Fd-3m Si_(1−x)Te_x with x = 1.56% (7.7×10²⁰ substitutional Te atoms per cm³), periodically repeated neutral dopants, lattice constants fixed at the undoped r2SCAN values, no SOC; TASK on r²SCAN geometries (remark: not checked against measurements); Fermi level above the conduction band edge (undoped host with as many electrons in rigid bands): 0.361 eV; density of states at the Fermi level (undoped host with as many electrons in rigid bands): 7.6e+21 per eV per cm³
vacancy-compensated Mg-doped Pca2₁ Hf0.5Zr0.5O2, Mg on 3.12% of cation sites and vacancies on 1.56% of O sites, Zr16Hf15MgO63 SQS supercell, one configuration, matched to the polar phase's (001) plane at -3% biaxial strain, own lowest-energy orientation; HSE06 on r²SCAN+rVV10 geometries (remark: not checked against measurements); computed band gap (counting any defect levels): 5.30 eV
amorphous Si3N4 with surface densities of 4.3 NH2 and 4.3 NH per nm², reaction [C2H3O2]* + RuCpEt(CO)2 → [C2H3O2]Ru(C5H5)Et(CO)* + CO (RuCpEt(CO)2 = dicarbonyl(cyclopentadienyl)(ethyl)ruthenium) at a full inhibitor layer of acetic acid (bound by AcOH + NH2* → C2H3O2* + NH3; 4.3 per nm²), less one molecule per cell,, supercell area of 1.16 nm²; ωB97M-V//r²SCAN+rVV10 (remark: not checked against measurements; an unconfirmed saddle; its edge-sharing tetrahedra may be unusually reactive; one patch of a glass that a learned potential made; the slab has a lower form); transition-state energy (relative to the separated reactants): 1.76 eV; activation barrier (from the adsorbed state): 2.70 eV
gaseous CoF4⁺, septet, cation of: cobalt tetrafluoride; r²SCAN-D4//ωB97X-D3(BJ) (remark: the triplet is spin-contaminated, so the true gap may differ much; a ground state's spin is unsure); electronic energy of the triplet relative to the septet: 0.21 eV